formula, space group, system, functional, result
MgSn2O3, P21/m, "(010) surface, 8.0 Å film", PBE, electron affinity 3.16 eV
RuNiAl2, P4/mmm, -, PBEsol, density of states within about 0.4 eV of the Fermi level 0.367 states/eV per atom